Computed values

| compound | system | functional | remark | principal component of A(¹⁷O) with the smallest absolute value [MHz] | oxygen-17 hyperfine interaction tensor eigenvalue with the middle absolute value [MHz] | principal component of A(¹⁷O) with the largest absolute value [MHz] | core contribution to the ¹⁷O Fermi contact term [MHz] |
|---|---|---|---|---|---|---|---|
| α-quartz O2Si | phosphorus replacing silicon neighboring fluorine in an interstitial position, charge +1, spin 1/2, about C1 symmetry, nucleus: O with 2 Si at 1.63 to 1.65 Å, 2.18 Å from the atom with the most spin | HSE06 hybrid DFT | HSE06, which gave the structure, may spread the hole too far | -33.5 | -34.1 | -129 | 25.7 |